DFT results

compound & space group & method & computed VBM–CBM gap [eV] \\
\hline
Mg₃Ta₄O₁₂F₂ & P3, No. 143 & DFT-HSE06 & 5.13 \\
BaCu₂Te₂ & Pnma, No. 62 & HSE06 with spin-orbit coupling & 1.10 \\